formula, space group, case, theory, remark, result
HfO2 on the In-terminated InAs(001) surface, -, O atom (bonded to 1 Hf at 2.00 Å and 2 In at 2.18 to 2.29 Å; 0.3 Å into the InAs from the interface) in a stack, r2SCAN ΔSCF on HSE06 geometries, atoms' shifts narrowly missed their lab check; one small model of the interface; includes this model's interface dipole, oxygen 1s binding energy minus its average over the interior of the amorphous HfO2 layer -1.19 eV
surface reaction Al(C2H5)2* + TiBr4* → Al(C2H5)2Br* + TiBr3* on the Al-terminated γ-TiAl(110) surface, -, -, rev-vdW-DF2, the program warned about an electronic state; a reactant or product has no intact minimum, "d_TS(Ti-Br), breaking bond 3.98 Å; forming Al-Br bond distance at the TS 3.17 Å; absolute value of the transition-state imaginary frequency, frozen slab 21 cm-1; net Bader charge of the adsorbate at the transition state -2.15 e"
amorphous In-Ga-Zn oxide (In:Ga:Zn = 3:1:1), -, "O atom (of a hydroxyl; neighbours Ga at 1.88 Å (which has 4 O), In at 2.36 Å (5 O); H at 0.993 Å; 0.99 Å from the defect) at an O vacancy holding two H (charge +2; as one H on metal and a hydroxyl; the missing O was bonded to 3 In and 1 Ga; nearest metals Ga at 1.7 Å, In at 2.3 Å, In at 2.6 Å, In at 2.9 Å and In at 3.3 Å)", HSE06 on r2SCAN geometries, such values missed their lab check; a learned potential made the glass, ¹⁷O quadrupole coupling C_Q (eQV_zz/h) 6.24 MHz; η (EFG) 0.39
"hydroxylated (010) surface of β-Ga2O3 with terminal and bridging OH densities of 5.8 and 5.8 nm⁻², respectively", -, "reaction O-H* + MoO2Cl2 → O-MoO2Cl* + HCl (first ligand exchange), 1.37 nm² cell", r2SCAN+rVV10, -, d(H–Cl) at the TS (bond formed) 1.62 Å; d(Mo–O) at the TS (bond formed) 1.93 Å; TS bond length of the O–H bond that is cleaved 1.14 Å; TS bond length of the Mo–Cl bond that is cleaved 3.00 Å; lower bound on the imaginary frequency of the transition state 212 cm-1
SiHF + Br⁺ + 2e⁻ channel in the electron ionization of gas-phase SiHFBr, -, -, r2SCAN-D4//ωB97X-D3(BJ), not checked against measurements, thermochemical threshold at 0 K 14.89 eV
amorphous InGaZnO_x (In/Ga/Zn molar ratio 1/3/6), -, "O atom (of a hydroxyl; neighbours Zn at 1.96 Å (which has 4 O), Zn at 1.96 Å (5 O); H at 0.974 Å; 0.97 Å from the defect) at interstitial H (charge -1; as a hydroxyl; nearest metals Zn at 2.4 Å, Zn at 2.4 Å, Zn at 2.6 Å, Zn at 2.7 Å and In at 2.7 Å)", DFT-r2SCAN, "such values missed their lab check; a learned potential made the glass; it may ionize in a larger cell; metals trap two of the electrons, and in HSE06 such forms are almost never as stable as charge +1", ¹⁷O quadrupole coupling C_Q (eQV_zz/h) -5.61 MHz; η (EFG) 0.74
"a-InGaZnO4, surface OH number density = 6.9 per nm²", -, "etch step HF(g) → F (on 1 Ga) + H (on 1 O) (HF splitting its H-F bond, starting over Ga and O), 1.16 nm² cell", transition-state theory on ωB97M-V//r2SCAN+rVV10, "not checked against measurements; one patch of a glass that a learned potential made; the surface is metastable, as it has a lower form", "base-10 logarithm of the forward rate constant in s⁻¹ at 25 °C, with the adsorbed state as the initial state 7.7; base-10 logarithm of the forward rate constant in s⁻¹ at 250 °C, with the adsorbed state as the initial state 9.8; base-10 logarithm of the forward rate constant in s⁻¹ at 600 °C, with the adsorbed state as the initial state 11.0"
Cl-terminated Si0.5Ge0.5(100)-(2×1) with one Cl per dimer atom, -, "etch step (*Ge)SiCl3 → *GeCl + SiCl2(g) (SiCl2 leaving; once the site has reacted with 2 Cl2), at the Si that starts bonded to Cl at 2.07, Cl at 2.07, Cl at 2.08, Cl at 2.69 and Ge at 2.55 Å, whose 2.07 Å bond breaks, whose 2.55 Å bond breaks, 1.22 nm² cell", rev-vdW-DF2//r2SCAN+rVV10, not checked against measurements; includes the strain of a crowded layer; may include the relief of strain in an etched pit; one random arrangement of the alloy; other bonds change too, "reaction energy (to the adsorbed products, before desorption) 0.65 eV"
unsupported (011) nanosheet comprising 8 cationic layers of orthorhombic Pca21-Hf0.5Zr0.5O2, -, "polar axis c, Hf and Zr in alternate planes, with 5 H2O taken up on each face per 37 Å² cell", one-shot HSE06 on r2SCAN+rVV10 orbitals and geometries, not checked against measurements; some molecules are loosely bound and turn easily; sensitive to the arrangement of H; the k-mesh can miss a band edge, ionization potential E_vac − E_VBM at the positively polarized surface 5.09 eV; ionisation potential at the negatively polarised face 7.85 eV; electron affinity χ of the positively poled surface 0.69 eV; depth of the conduction band minimum below the vacuum level of the negative polar face 3.45 eV; calculated bandgap energy (counting any surface states) 4.4 eV
MoO(OH)Br2 on β-Mo2N(001) with both Mo and N atoms in the terminating layer, -, -, optB88-vdW//rev-vdW-DF2, the same calculation in rev-vdW-DF2 missed its lab check, "energy of formation from Mo(s), HBr(g), H2O(g) and H2(g) -6.15 eV"
MoCpCl adsorbed on Mo(110), -, -, optB88-vdW//rev-vdW-DF2, the same calculation in rev-vdW-DF2 missed its lab check, "energy of formation from Mo(s), CH4(g), HCl(g) and H2(g) 2.49 eV"
ZrIrSn, "P-62m, hexagonal", r2SCAN structure, HSE06 + Boltzmann transport with a constant mean free path, "the same calculation in r2SCAN missed its lab check; so anisotropic that a polycrystal's value can lie far from the mean; numerically unsure, as it hardly conducts in one direction", apparent carrier concentration from the magnitude of the mean Hall coefficient at 295 K 0.0894 ×10²² cm⁻³
"N–Mn pair (neutral atoms, isolated)", -, "lowest electronic state found, relative to the separate atoms", scalar-relativistic r2SCAN, not checked against measurements, interaction energy at a separation of 0.4 Å 733.2 eV; interaction energy at a separation of 0.45 Å 532.6 eV; interaction energy at a separation of 0.5 Å 385.8 eV; interaction energy at a separation of 0.6 Å 201.1 eV; interaction energy at a separation of 0.7 Å 105.2 eV; interaction energy at a separation of 0.8 Å 55.88 eV
non-crystalline SiO2 with 4.1 surface OH groups per square nanometer, -, "reaction O-H* + MoCl5 → O-MoCl4* + HCl at a full inhibitor layer of (3-aminopropyl)triethoxysilane (bound by APTES + H* → SiC7H18NO2* + C2H6O; 1.4 per nm²), less one molecule per cell,, 1.45 nm² cell", r2SCAN+rVV10, an unconfirmed saddle; one patch of a glass that a learned potential made; the slab has a lower form, interatomic distance between the reacting hydrogen and chlorine atoms at the transition state 1.47 Å; interatomic distance between the reacting molybdenum and oxygen atoms at the transition state 1.97 Å; interatomic distance between the reacting oxygen and hydrogen atoms at the transition state 1.30 Å; interatomic distance between the reacting molybdenum and chlorine atoms at the transition state 2.78 Å
"Al-doped layered hexagonal Ga0.75Sc0.25N (16.7% of cation sites, layers held flat)", -, "stress-free, one quasi-random Ga28Sc12Al8N48 cell", DFT (LDA), not checked against measurements, total energy relative to the wurtzite structure 214.3 meV per formula unit
amorphous Ga-Zn oxide (Ga:Zn = 1:1), -, "O atom (bonded to 2 Ga and 1 Zn at 1.85 to 1.95 Å) (the higher in coupling of 2 such), defect-free, quenched sample 1", LAK on r2SCAN geometries, such values missed their lab check; a learned potential made the glass, ¹⁷O quadrupole coupling C_Q (eQV_zz/h) 3.78 MHz
the gas-phase reaction Zr(OMe)3(OEt) → Zr(OMe)2(OEt) + OMe, -, -, ωB97M(2)//PBE0-D3(BJ), not checked against measurements, BDE at 298 K 467.4 kJ mol⁻¹
short-circuited SrRuO3/BaTiO3/SrRuO3 (001) capacitor with a tetragonal P4mm film and RuO2-terminated electrodes, -, "17 cation planes thick, ending in BaO, at -1% biaxial strain, cubic perovskite SrRuO3 strained to fit the film, abrupt single-domain model, planes counted from the interface that the polarization points away from", r2SCAN+rVV10, not checked against measurements, "avg. cation Bader charge, cation plane no. 7 1.56 e; avg. cation Bader charge, cation plane no. 8 2.30 e; avg. cation Bader charge, cation plane no. 9 1.56 e; avg. cation Bader charge, cation plane no. 10 2.29 e; avg. cation Bader charge, cation plane no. 11 1.56 e; avg. cation Bader charge, cation plane no. 12 2.30 e"
non-crystalline TiO2 with 4.1 surface OH groups per square nanometer, -, "reaction O-H* + Ru(EtCp)2 → O-Ru(EtCp)* + EtCpH (Ru(EtCp)2 = bis(ethylcyclopentadienyl)ruthenium) at a full inhibitor layer of aniline (bound by aniline + OH* → C6H6N* + H2O; 2.7 per nm²), less one molecule per cell,, 1.46 nm² cell, gas at 10 Pa", transition-state theory on HSE06-D3(BJ)//r2SCAN+rVV10, not checked against measurements; an unconfirmed saddle; one patch of a glass that a learned potential made; the separated products may be too high; with estimated vibrations, "lg(r_net / s⁻¹) per site, competing pathways excluded, T = 150 °C -12.6; lg(r_net / s⁻¹) per site, competing pathways excluded, T = 250 °C -10.1; lg(r_net / s⁻¹) per site, competing pathways excluded, T = 350 °C -8.5"
"P in the Σ = 5 (310) symmetric tilt boundary of fcc Cu, tilt axis [001]", -, "substituting for Cu, 4.95 solute atoms per nm²", r2SCAN + Landauer transport, this method missed its lab check on pure metals' clean boundaries; may not be converged, increase in resistance-area product over the clean boundary 0.34 fΩ m²; RA product 0.492 fΩ m²; mean electron reflectance 36.0 %; G/A (Landauer) 0.7317 ×10¹⁵ S/m²
rhombohedral Sb2Te3, "R-3m, rhombohedral", Na at the Sb position, r2SCAN+rVV10 with HSE06 band edges + a hydrogenic model with r2SCAN's band mass, "an unsure finite-size correction; spin-orbit coupling matters here, and is left out; this method missed its lab check", (0/1-) thermodynamic transition level above the valence band edge 0.00 eV; (0/1-) thermodynamic transition level below the conduction band edge 0.43 eV; (1-/2-) thermodynamic transition level above the valence band edge 0.00 eV; (1-/2-) thermodynamic transition level below the conduction band edge 0.43 eV
AlN, -, "antisite Al on the N sublattice, charge +1, spin 3/2, about C3v symmetry, nucleus: Al with 4 N at 1.85 to 1.95 Å and 1 Al at 2.61 Å, 4.58 Å from the atom with the most spin, mean of 3 alike", DFT-HSE06, -, spin density integrated over the atom's Voronoi cell 0.010 electrons; atomic s spin population ρ_s (PAW sphere) 0.002 electrons; p-projected spin magnetization within the atom's PAW sphere 0.004 electrons; d contribution to the site's PAW-sphere spin magnetisation 0.002 electrons
bixbyite In2O3, Ia-3, "interstitial F next to interstitial H, in its lowest form at each charge", HSEsol, not checked against measurements, "defect relaxation volume in charge state +1 at E_F = E_VBM 10.1 Å3; relaxation volume for q = +1, E_F at the CBM 15.6 Å3"
ligand substitution in aqueous medium ([Sn(OH)4(H2O)2] + H⁺ + HSO4⁻ ⇄ [Sn(SO4)(OH)2(H2O)3] + H2O), -, "ligand, in any protonation state: sulfate", r2SCAN-D4/SMD//B3LYP-D4 with no outer waters and a literature proton hydration energy, "not checked against measurements, and ωB97M-V/SMD's mean absolute error on binding constants is 8.1 log units", decimal logarithm of the equilibrium constant K at 25 °C 4.7